Formula & Symmetry & Theory & Remark & Energy of mixing ΔE$_{mix}$ (reference states: Ga$_{3}$Al$_{2}$P$_{4}$Sb and Ga$_{3}$Al$_{2}$As$_{4}$Sb, both in space group Imm2) [meV per atom] \\
\hline
Ga3Al2As3PSb & C2 & HSE06 & - & 3.449 \\
ordered Ga$_{0.6}$Al$_{0.4}$As$_{0.5}$P$_{0.3}$Sb$_{0.2}$ & C2, monoclinic & LDA & doubtful: it includes the strain energy of another functional's geometry & 3.298 \\